Within r2SCAN, AlZr4N3 [P63/mmc, No. 194] is found to have a redness a* less yellowness b* of -12.5.
Mn12Ge5 [I4/m, No. 87] (wavelength: 633, thickness: 10) was studied in r2SCAN, where its redness a* less yellowness b* equals -6.6.
Zr2CuGeSi3 [Cmcm, No. 63] was studied in r2SCAN, where its redness a* less yellowness b* equals -0.9.
YZr3Ir2 [Pmc21, No. 26] was studied in r2SCAN, where its redness a* less yellowness b* equals -2.8.
Within r2SCAN, Cr3MnGa2 [P4mm, No. 99] is found to have a redness a* less yellowness b* of -6.6.
Within r2SCAN, NbNi4 [I4/m, No. 87] is found to have a redness a* less yellowness b* of 6.4.
MgPd2Si [Fm-3m, No. 225] was studied in r2SCAN, where its redness a* less yellowness b* equals 1.4.
FeCo5Ga4 [R-3m, No. 166] (wavelength: 633, thickness: 10) was studied in r2SCAN, where its redness a* less yellowness b* equals -12.1.
U2NiGe2 [C2/m] was studied in r2SCAN, where its redness a* less yellowness b* equals -2.9.
Within r2SCAN, FePd8 [I4/mmm, No. 139] is found to have a redness a* less yellowness b* of -2.5.
ordered ZrIn0.8Al0.2 [P4/m, No. 83] was studied in r2SCAN, where its redness a* less yellowness b* equals 2.6.
AcHf2N3 [P-3m1, No. 164] was studied in r2SCAN, where its redness a* less yellowness b* equals -50.2.
Sc2In2Se [R-3m, No. 166] (wavelength: 633, thickness: 10) was studied in PBEsol, where its redness a* less yellowness b* equals 3.0.
Mg4In3 [Immm, No. 71] was studied in r2SCAN, where its redness a* less yellowness b* equals -1.9.
Within r2SCAN, hexagonal yttrium disilicide is found to have a redness a* less yellowness b* of -3.7.
Ba2Nb5O9 [P4/mmm] was studied in r2SCAN, where its redness a* less yellowness b* equals -15.2.
Within r2SCAN, ScMg3Pt4 [Pmma, No. 51] is found to have a redness a* less yellowness b* of -8.7.
Within r²SCAN+rVV10, MgNiIn4 [I4/mcm] is found to have a redness a* less yellowness b* of 1.2.
Ti5VC3 [C2/m, No. 12] was studied in r2SCAN, where its redness a* less yellowness b* equals -1.2.
VFeAs2 [P21/m] (wavelength: 633, thickness: 10) was studied in r2SCAN, where its redness a* less yellowness b* equals -3.6.
LaPd3Se4 [Pm-3n, No. 223] was studied in r²SCAN+rVV10, where its redness a* less yellowness b* equals -4.8.
Ti8C4N3 [C2/m, No. 12] was studied in r2SCAN, where its redness a* less yellowness b* equals -3.6.
Within r2SCAN, Pr3GeN [Pm-3m] is found to have a redness a* less yellowness b* of 1.1.
Within r²SCAN+rVV10, RbSn2Sb2 [C2/m] is found to have a redness a* less yellowness b* of 11.
Within r2SCAN, Rb2Mg5Ga3 [I4/mmm] is found to have a redness a* less yellowness b* of -4.1.
La2Ni3ZnSi4 [P-4m2, No. 115] was studied in r2SCAN, where its redness a* less yellowness b* equals 1.4.
Within r2SCAN, Pa2ZnAl3 [P63/mmc] is found to have a redness a* less yellowness b* of 0.7.
Sc11Ni4Al9 [Cmmm, No. 65] was studied in r2SCAN, where its redness a* less yellowness b* equals 0.5.
Within r2SCAN, Sr2AgIn3 [P3m1, No. 156] is found to have a redness a* less yellowness b* of -10.9.
Within PBEsol, LiLa3Se4 [Pm-3m, No. 221] (wavelength: 633, thickness: 10) is found to have a redness a* less yellowness b* of -0.8.
Within r2SCAN, Hf4ZrC4 [P-1, No. 2] is found to have a redness a* less yellowness b* of -1.6.
Y2In2Se [R-3m, No. 166] was studied in r2SCAN, where its redness a* less yellowness b* equals -14.8.